Task: estimate the TASK result for a Si vacancy with added 3 H near the interface of SiO2 on the polar faces of 4H-SiC (0.7 Å into the 4H-SiC from interface 1, the Si face, (0001), of 4H-SiC against SiO2) (remark: one site in one model; a metastable level in HSE06; the passivant doesn't stay bonded at the defect; the defect moves or rebonds away from this site; includes a wider rearrangement of the stack; its rebonding leaves an atom further out short of a bond; its depth differs with its charge; the same calculation in HSE06 missed its lab check).
Answer: transition level above valence band of 4H-SiC (+4/+3) 0.85 eV